First-principles data

GGA-PBE predicts that rhombohedral B2NSb (space group R3m) has a density of states N(E) averaged over approximately EF ± 0.2 eV of 0.201 states/eV per atom and a mean magnitude of the group velocity on the Fermi surface of 4.151 10⁵ m/s. GGA-PBE predicts that Sr4Te3Se (space group Pm-3m) has a heat of formation of -1.83 eV atom⁻¹.